Computed values

Formula & Space group & Case & Method & Remark & Result \\
\hline
ordered Hf₀.₅Zr₀.₅O₂ & Pc & Al_Hf–N_O center, polar orthorhombic phase, Hf and Zr in alternate (001) planes, charge +3, spin 1/2, on the O site with 2 Hf and 1 Zr at a mean 2.11 Å, about C1 symmetry, nucleus: Hf with 7 O at 2.08 to 2.28 Å, 3.03 Å from the atom with the most spin & DD-PBE0 on HSE06 geometries & - & Voronoi atomic spin population ρ 0.002 electrons \\
monoclinic hafnium oxide & P2₁/c & Ag_Hf, charge +2, spin 1/2, about C1 symmetry, nucleus: Hf with 7 O at 2.02 to 2.24 Å, 2.15 Å from the atom with the most spin & DD-PBE0 on HSE06 geometries & - & Voronoi atomic spin population ρ -0.011 electrons \\
diamond-cubic Ge & Fd-3m & Sb on Ge's site next to a vacancy of Ge, at the measured lattice, charge -2, spin 1/2, about Cs symmetry, nucleus: Ge with 4 Ge at 2.46 to 2.53 Å, 2.53 Å from the atom with the most spin, mean of 2 alike & HSE06 & probably depends on the cell's size & Voronoi atomic spin population ρ 0.064 electrons; integrated s spin density inside the atomic PAW sphere 0.007 electrons; site-projected net spin of p character (PAW sphere) 0.030 electrons; d-projected spin magnetization within the atom's PAW sphere 0.002 electrons \\
4H-SiC & P63mc & S on C's site next to vanadium (V, which isn't a vacancy) on Si's site, 4H polytype, charge 0, spin 3/2, on the quasi-cubic site of C and the quasi-cubic site of Si, about Cs symmetry, nucleus: Si with 4 C at 1.83 to 1.93 Å, 2.71 Å from the atom with the most spin, mean of 2 alike & r2SCAN on HSE06 geometries & - & Voronoi atomic spin population ρ 0.028 electrons \\
anatase TiO2 & I41/amd & Co on Ti's site, charge +2, spin 3/2, about C1 symmetry, nucleus: Ti with 6 O at 1.86 to 2.32 Å, 3.13 Å from the atom with the most spin & HSE06 & a lower, rearranged state exists & Voronoi atomic spin population ρ -0.015 electrons; integrated s spin density inside the atomic PAW sphere -0.001 electrons; site-projected net spin of p character (PAW sphere) -0.002 electrons; d-projected spin magnetization within the atom's PAW sphere -0.013 electrons \\
tetragonal rutile tin dioxide & - & Cd_Sn, charge +1, spin 3/2, about C1 symmetry, nucleus: Cd with 6 O at 2.11 to 2.31 Å, part of the defect, 2.3 Å from the atom with the most spin & PBEsol on HSE06 geometries & another electronic state than HSE06's & Voronoi atomic spin population ρ 0.208 electrons \\
α-quartz silica & - & S_O–Zr_Si center, charge +1, spin 1/2, about C1 symmetry, nucleus: Si with 3 O at 1.60 Å and 1 S at 2.13 Å, 2.13 Å from the atom with the most spin & PBEsol on HSE06 geometries & - & Voronoi atomic spin population ρ 0.009 electrons \\
c-silicon & - & Vac_Si–Liᵢ center, charge +1, spin 1, about C3v symmetry, nucleus: Si with 4 Si at 2.35 to 2.39 Å, 6.68 Å from the atom with the most spin, mean of 3 alike & HSE06 & - & Voronoi atomic spin population ρ -0.015 electrons; integrated s spin density inside the atomic PAW sphere -0.001 electrons; site-projected net spin of p character (PAW sphere) -0.007 electrons \\
wurtzite aluminum nitride & P6₃mc & Ge_Al–Li_Al center, charge +1, spin 1, about C1 symmetry, nucleus: Al with 4 N at 1.86 to 1.89 Å, 1.89 Å from the atom with the most spin & HSE06 & the ground state is unsure & Voronoi atomic spin population ρ -0.002 electrons; integrated s spin density inside the atomic PAW sphere -0.003 electrons; site-projected net spin of p character (PAW sphere) -0.005 electrons; d-projected spin magnetization within the atom's PAW sphere 0.004 electrons \\
hafnon (hafnium silicate) & - & P_Si–Ti_Hf center, charge -2, spin 1/2, about C1 symmetry, nucleus: Hf with 8 O at 2.10 to 2.30 Å, 3.65 Å from the atom with the most spin & HSE06 & - & Voronoi atomic spin population ρ 0.003 electrons; d-projected spin magnetization within the atom's PAW sphere 0.003 electrons \\
zincblende gallium phosphide & F4̄3m & Vac_P–Hᵢ center, charge +1, spin 1/2, about Cs symmetry, nucleus: P with 4 Ga at 2.35 to 2.38 Å, 2.37 Å from the atom with the most spin, mean of 2 alike & DD-PBE0 on HSE06 geometries & this charge is never the stable one & Voronoi atomic spin population ρ 0.029 electrons \\
cubic yttrium oxide & - & Al_Y, charge +1, spin 1/2, on the Y site with 6 O at a mean 2.28 Å, about C1 symmetry, nucleus: Y with 6 O at 2.21 to 2.35 Å, 2.32 Å from the atom with the most spin & HSE06 & - & Voronoi atomic spin population ρ -0.007 electrons; integrated s spin density inside the atomic PAW sphere -0.001 electrons; site-projected net spin of p character (PAW sphere) -0.005 electrons; d-projected spin magnetization within the atom's PAW sphere -0.008 electrons; atomic f spin population ρf (PAW sphere) 0.001 electrons \\